wurtzite aluminum nitride, nitrogen–silicon defect pair (N$_\text{i}$–Si$_\text{Al}$), charge +1, spin 1/2, about Cs symmetry, nucleus: Al with 4 N at 1.87 to 1.89 Å, 4.21 Å from the atom with the most spin, mean of 2 alike; r²SCAN on HSE06 geometries (remark: the isotropic part lacks core polarization); ²⁷Al isotropic hyperfine coupling constant 4.28 MHz; axial part b of the aluminum-27 hyperfine interaction (A∥ = A$_{iso}$ + 2b) 0.57 MHz
sapphire (alumina), substitutional cadmium impurity at the aluminum site (Cd$_\text{Al}$), charge +1, spin 1, about C3 symmetry, nucleus: Al with 6 O at 1.84 to 2.01 Å, 2.01 Å from the atom with the most spin; PBEsol on HSE06 geometries (remark: the isotropic part lacks core polarization); ²⁷Al isotropic hyperfine coupling constant -5.52 MHz; axial part b of the aluminum-27 hyperfine interaction (A∥ = A$_{iso}$ + 2b) 0.16 MHz